r²SCAN+D3(BJ) gives N1 Sb1 Se1 (space group P2₁/c) a calculated lowest direct bandgap of 1.326 eV.
r2SCAN gives Ba3Ga4Ge2 (space group C2/m) (-1.5% biaxial strain in the (001) plane) a relative change in the (001) interplanar spacing of 0.715 %.